With r2SCAN, we obtain for a Pb_In center (site 2 of 2) in ordered In0.5Ga0.5Sb (R3m, rhombohedral) (1/8 substitution) a substitution energy E_sub of 1.12 eV.
Calculations on the (001) surface plane of intermetallic SrPt4Ga2 (P4_2/mnm, tetragonal) (d_slab = 4.0 Å) with PBEsol yield an electronic DOS in a window of about ±0.2 eV centered on the Fermi energy of 0.619 states/eV per atom.